Computed values

bare copper(111), reaction [C4H2S]H* + RuO4 → [C4H2S]ORuO2(OH)* at a full inhibitor layer of thiophene (bound by thiophene → C4H3S* + ½ H2; 4.7 per nm²), lateral cell area 1.48 nm², under 10 Pa of gas by transition-state theory on rev-vdW-DF2//r2SCAN+rVV10 (remark: not checked against measurements; the adsorbed precursor is ionized, so this holds only at about one per cell; with estimated vibrations) -> log10 of the net rate per site in s⁻¹ at 150 °C, for this reaction in the absence of competing ones 1.9, log10 of the net rate per site in s⁻¹ at 250 °C, for this reaction in the absence of competing ones 1.6, log10 of the net rate per site in s⁻¹ at 350 °C, for this reaction in the absence of competing ones 0.5
bare tungsten(110), reaction SiH3(NSi2H6) → SiH2(NSi2H6)* + H* at a full inhibitor layer of aniline (bound by aniline → C6H6N* + ½ H2; 2.7 per nm²), lateral cell area 1.48 nm², under 10 Pa of gas by transition-state theory on rev-vdW-DF2//r2SCAN+rVV10 (remark: not checked against measurements; from a constrained structure, not a true saddle; the inhibitors move aside, over an unknown barrier; the rate leaves out the wait in a deeper state, so may be far too fast; the top may be a constrained point on the way into the layer; with estimated vibrations) -> log10 of the net rate per site in s⁻¹ at 150 °C, for this reaction in the absence of competing ones 1.9, log10 of the net rate per site in s⁻¹ at 250 °C, for this reaction in the absence of competing ones 1.6, log10 of the net rate per site in s⁻¹ at 350 °C, for this reaction in the absence of competing ones 1.3
amorphous SiO2 with 4.1 OH per nm², carrying the product of O-H* + Mo(PhEt)2 → O-Mo(PhEt)(PhEt·H)*, reaction Mo(PhEt)(PhEt·H)* + H2 → MoH(PhEt)(PhEt·H)* + H* (with that H on an atom that held the fragment, and then MoC16H22 leaves to the gas), 1.45 nm² cell, gas at 10 Pa by transition-state theory on optB88-vdW//r2SCAN+rVV10 (remark: not checked against measurements; a lower path may exist; an approximate top, which may be no true saddle; an upper limit; one patch of a glass that a learned potential made; the precursor's own reaction is doubtful; the saddle covers only part of the step; the slab has a lower form) -> log10 of the net rate per site in s⁻¹ at 150 °C, for this reaction in the absence of competing ones -10.7, log10 of the net rate per site in s⁻¹ at 250 °C, for this reaction in the absence of competing ones -6.9, log10 of the net rate per site in s⁻¹ at 350 °C, for this reaction in the absence of competing ones -4.6, log10 of the net rate per site in s⁻¹ at 450 °C, for this reaction in the absence of competing ones -3.2
amorphous HfO2 with 6.7 OH/nm², reaction HfCl4 → HfCl3* + Cl* at a full inhibitor layer of pinacolborane (bound by HBpin + H* → BC6H12O2* + H2; 3.3 per nm²), less one molecule per cell,, lateral cell area 1.19 nm², under 10 Pa of gas by transition-state theory on ωB97M-V//r2SCAN+rVV10 (remark: not checked against measurements; from a constrained structure, not a true saddle; one patch of a glass that a learned potential made; the product can fall back, so it assumes a further step that takes 1 s; the top may be a constrained point on the way into the layer; with estimated vibrations) -> log10 of the net rate per site in s⁻¹ at 150 °C, for this reaction in the absence of competing ones 4.1, log10 of the net rate per site in s⁻¹ at 250 °C, for this reaction in the absence of competing ones 1.4, log10 of the net rate per site in s⁻¹ at 350 °C, for this reaction in the absence of competing ones -0.9
bare ruthenium(0001), reaction [C4H9N]H* + Ru(EtCp)2 → [C4H9N]Ru(EtCp)* + EtCpH (Ru(EtCp)2 = bis(ethylcyclopentadienyl)ruthenium) at a full inhibitor layer of butylamine (bound by BuNH2 → C4H10N* + ½ H2; 2.5 per nm²), lateral cell area 1.57 nm², under 10 Pa of gas by transition-state theory on r2SCAN+rVV10 (remark: not checked against measurements; an unconfirmed saddle; the separated products may be too high; with estimated vibrations) -> log10 of the net rate per site in s⁻¹ at 150 °C, for this reaction in the absence of competing ones -23.5, log10 of the net rate per site in s⁻¹ at 250 °C, for this reaction in the absence of competing ones -18.9, log10 of the net rate per site in s⁻¹ at 350 °C, for this reaction in the absence of competing ones -16.1
bare TiN(100), reaction [C4H9S]* + NiCp2 → C5H5* + [C4H9S]Ni(C5H5) (NiCp2 = bis(cyclopentadienyl)nickel) at a full inhibitor layer of butanethiol (bound by BuSH → C4H9S* + ½ H2; 5.6 per nm²), less one molecule per cell,, 1.78 nm² cell, gas at 10 Pa by transition-state theory on rev-vdW-DF2//r2SCAN+rVV10 (remark: not checked against measurements; from a constrained structure, not a true saddle; the final products' energy is unknown; the reference layer relaxed to a lower form; with estimated vibrations) -> log10 of the net rate per site in s⁻¹ at 150 °C, for this reaction in the absence of competing ones -47.5, log10 of the net rate per site in s⁻¹ at 250 °C, for this reaction in the absence of competing ones -38.4, log10 of the net rate per site in s⁻¹ at 350 °C, for this reaction in the absence of competing ones -32.2